First-principles data

At the ωB97M-V/SMD//B3LYP-D4 with no outer waters level, [Cu(C6H5O7)(H2O)]2− in water (roughly tetrahedral, singlet, ligand bound by 1 alcohol OH and 2 carboxyl O, protonated at coordinated alcohol O; ligand, in any protonation state: citrate) shows a minimum Wiberg bond order between Cu and a carboxyl O of the ligand of 0.09, a highest Wiberg bond index for coordination of the ligand's carboxyl oxygen to copper of 0.14, a Wiberg bond order from Cu to the ligand's alcohol OH of 0.06 and a WBI(Cu–OH₂) of 0.16.